First-principles data

Within GGA-PBEsol, Si diffusion along the coincidence interface of Cu(111) with Si-terminated 3C-SiC(111) (matched at 13:9 surface cells, rotated by 13.9°, SiC strained by -1.4% and -1.4%) (remark: the same calculation in r2SCAN missed its lab check; an idealized interface) is found to have a Si–V pair migration energy along [1̄01] (Cu sites) of 0.98 eV and a Si–V pair migration energy along [12̄1] (Cu sites) of 0.98 eV.